bilayer of WSSe (Se-W-S from the bottom) on MoSSe (S-Mo-Se from the bottom) in AbA BcB stacking, site order bottom to top, uppercase = anion, coherently strained layers | rev-vdW-DF2 (remark: not checked against measurements; sensitive to the choice of valence shells) | vertical separation between the closest atomic planes of neighboring layers 3.227 Å